Computed values

Crystal	Symmetry	Case	Functional	Remark	Result
bare Cu(111)	-	reaction Ru(EtCp)2 → Ru(EtCp)* + EtCp* (Ru(EtCp)2 = bis(ethylcyclopentadienyl)ruthenium) at a full inhibitor layer of aniline (bound by aniline → C6H6N* + ½ H2; 5.4 per nm²), less one molecule per cell,, 1.48 nm² cell	r2SCAN+rVV10	not checked against measurements; a surface atom is drawn up, over an unknown barrier; the top may be a constrained point on the way into the layer	transition-state energy (relative to the separated reactants) 4.72 eV; shift of the transition-state energy by the inhibitor (inhibited less uninhibited surface, each at its best site) 4.86 eV
a-Al2O3 with OH coverage of 7.2 nm⁻²	-	N atom (bonded to 2 H and C, and to Al of the surface) of intact adsorbed tBuNH2, at a coverage of 0.90/nm²	HSE06 ΔSCF on r2SCAN+rVV10 geometries	not checked against measurements; one small patch, and a learned potential made the glass; the surface is metastable, as it has a lower form	core-level N 1s binding-energy shift (relative to N bonded to 2 H and C in gaseous tBuNH2) 1.20 eV
InGaZnO4 (amorphous, low density, 5.53 g/cm³)	-	In atom (bonded to 5 O at 2.01 to 2.32 Å), quenched, defect-free, sample ID 4	LAK on r2SCAN geometries	such values missed their lab check, which had only other elements; a learned potential made the glass; the sign means little, as η is near 1	quadrupole coupling C_Q of ¹¹⁵In 262 MHz
LaRu2P2	I4/mmm, No. 139	r2SCAN-optimized geometry	hybrid DFT (HSE06)	-	mean Fermi velocity 6.64 ×10⁵ m/s
amorphous In-Ga-Zn-O (In:Ga:Zn = 2:1:1)	-	O atom (bonded to 2 In, 1 Ga and 1 Zn at 1.92 to 2.33 Å), quenched, defect-free, sample ID 6	HSE06 on r2SCAN geometries	such values missed their lab check; a learned potential made the glass	quadrupole coupling C_Q of ¹⁷O 2.73 MHz
silicon dioxide	-	primary Si recoil, 180-atom α-quartz-type supercell at 0 K, 29.7 eV transferred to a primary knock-on atom with 4 bonded O neighbors, impulse approx. 3° from a PKA→O bond vector and 3° from the direction toward a bonded neighbor, polar angle 109° from c, O atom at forward distance 1.6 Å and perpendicular distance 0.1 Å, individual trajectory	PBEsol on r2SCAN geometries	not checked against measurements	potential energy over the perfect crystal's (at the trajectory's highest frame) 19.51 eV
4H-carborundum	P6_3mc, No. 186	substitutional vanadium on the silicon site, polytype 4H, cubic (k) Si site, charge state +1, N_def = 1E20 cm^-3, direction-averaged, carrier scattering of phonons omitted	PBEsol (partly with r2SCAN force constants) + T-matrix and Boltzmann transport	the same calculation in r2SCAN missed its lab check on dopants that give free carriers; the defect's scattering is probably a little low; from a small supercell, whose images affect the defect strongly	lattice thermal conductivity at 200 K 409 W/(m K); lattice thermal conductivity at 400 K 167 W/(m K); lattice thermal conductivity at 600 K 110 W/(m K)
bare Mo(110)	-	reaction Si(OH)(OtBu)3 → C12H27O4Si* + H* (by O-H scission; Si(OH)(OtBu)3 = tris(tert-butoxy)(hydroxy)silane), 1.12 nm² cell	RPBE//r2SCAN+rVV10	r2SCAN+rVV10 missed its lab check on barriers; crowded by its periodic images	transition-state energy (relative to the separated reactants) 1.02 eV
BaRu3Sn6	Cmcm, No. 63	r2SCAN-relaxed structure, c < a < b	r2SCAN + SOC + Boltzmann transport with a constant mean free path	the same calculation in r2SCAN missed its lab check; so anisotropic that a polycrystal's value can lie far from the mean	ordinary weak-field Hall coefficient at 295 K (negative if electron-like) (field along a) -5.98 ×10⁻¹⁰ m³/C; ordinary weak-field Hall coefficient at 295 K (negative if electron-like) (field along b) 6.26 ×10⁻¹⁰ m³/C; ordinary weak-field Hall coefficient at 295 K (negative if electron-like) (field along c) 18.4 ×10⁻¹⁰ m³/C; ordinary weak-field Hall coefficient at 295 K (negative if electron-like) (averaged over directions) 6.24 ×10⁻¹⁰ m³/C
the gas-phase ion-pair formation e⁻ + W(CO)4(NCMe) → W(CO)4⁻ + MeCN⁺ + e⁻	-	NCMe: acetonitrile	B2GP-PLYP-D3(BJ)//ωB97X-D3(BJ)	not checked against measurements	thermochemical threshold energy at 0 K 11.80 eV
iridium	Fm-3m, No. 225	close-packed step with a triangular microfacet (type B) between (111) terraces, one atomic layer in height, derived from (221) without reconstruction, steps separated by terraces of width 7.8 Å	DFT (PBEsol)	-	lowering of the step energy by relaxation (per period) 189 meV; number of missing neighbours per period (within 3.25 Å, beyond the terraces') 2; step period 2.71 Å; step height 2.21 Å
protonolysis reaction SiH2Cl2(g) + CH3OH(g) → SiH2ClOCH3(g) + HCl(g)	-	-	r2SCAN-D4//ωB97X-D3(BJ)	-	reaction enthalpy at 298 K -15.0 kJ/mol
dissociative attachment process e + SiHFCl → F⁻ + SiHCl in the gas phase	-	-	B2GP-PLYP-D3(BJ)//ωB97X-D3(BJ)	not checked against measurements	thermochemical threshold energy at 0 K 1.80 eV
loss of one Cl atom from adsorbed SiClF3 to the surface, forming SiF3* and Cl*, on Si-terminated WSi2(112) in the tetragonal phase	-	-	harmonic transition-state theory on RPBE//rev-vdW-DF2	the reactant is unbound in this method, so this means little	log10 of the forward rate constant in s⁻¹ (200 °C) 4.7; log10 of the forward rate constant in s⁻¹ (300 °C) 6.0; log10 of the forward rate constant in s⁻¹ (400 °C) 6.9
ZrO2	Pca21	H on O's site, on the 4a site with 3 Zr + 1 O neighbours at a mean 2.23 Å	DFT (r2SCAN)	this charge state isn't settled	distance from the H atom to its nearest neighbour, Zr (charge -2) 2.01 Å; displacement of the H atom from the lattice site (charge -2) 0.45 Å; distance from the H atom to its nearest neighbour, Zr (charge -3) 1.99 Å; displacement of the H atom from the lattice site (charge -3) 0.45 Å
protonolysis reaction Al(CH3)3(g) + H2O2(g) → Al(CH3)2(OOH)(g) + CH4(g)	-	-	ωB97X-D3(BJ)	-	activation entropy at 298 K and 1 bar (from separated reactants, singlet path) -158.2 J/(mol K); zero-point contribution to the activation enthalpy (from separated reactants, singlet path) -1.7 kJ/mol